First-principles data

1. Ge/Si(001) interface: hybrid DFT (HSE06) valence band offset (Ge relative to Si) 0.87 eV, conduction band offset (Ge relative to Si) 0.27 eV